DFT results

When BiSbSe3 in P21/m, monoclinic is calculated with SevenNet-0+D3(BJ) (machine-learned potential), the relative energy vs. the R3m ordering with 33% heteroatomic pairs is -5.728 meV atom⁻¹.